Simulation summary

According to ωB97M-V//ωB97X-D3(BJ), gaseous CdH2 (name: cadmium dihydride) (remark: the ion is at best metastable) has a Cd 5s contribution to the orbital occupied by the extra electron at the optimized anion geometry of 21 %, a H 1s contribution to the orbital occupied by the extra electron at the optimized anion geometry of 18 %, a contribution from outside the free atoms' occupied shells to the extra electron's orbital in the optimised anion of 60 % and a r_rms (added-electron orbital, anion at its optimized geometry) of 2.7 Å.
According to ωB97M-V//ωB97X-D3(BJ), gaseous Cd(OH)2 (name: dihydroxocadmium) has a Cd 5s contribution to the orbital occupied by the extra electron at the optimized anion geometry of 52 %, an O 2p contribution to the orbital occupied by the extra electron at the optimized anion geometry of 19 %, a contribution from outside the free atoms' occupied shells to the extra electron's orbital in the optimised anion of 25 % and a r_rms (added-electron orbital, anion at its optimized geometry) of 2.3 Å.